formula & symmetry & functional & unscreened plasma energy of the conduction electrons [eV] & lowest bare plasma energy over all polarisations [eV] & LSPR quality factor −ε′/ε″ (λ = 633 nm) & solar absorptance αs (opaque) [%] & visible light transmission (VLT) through a 10 nm film [%] & spectral width of the indefinite-permittivity range [eV] \\
\hline
Mg₄NbPd₅ & P4/mmm & DFT (r2SCAN) & 5.24 & 5.11 & 0.66 & 31 & 31 & 0.00 \\